Simulation summary

According to r²SCAN+rVV10, the reaction SiH3(NiPr2) → SiH2(NiPr2)* + H* (SiH3(NiPr2) = (diisopropylamino)silane) at a full inhibitor layer of butanethiol (bound by BuSH → C4H9S* + ½ H2; 5.7 per nm²) on bare Ru(0001) (1.57 nm² cell) (remark: not checked against measurements; from a constrained structure, not a true saddle) has a transition-state energy (relative to the separated reactants) of 4.46 eV and an activation barrier (from the adsorbed state) of 4.87 eV.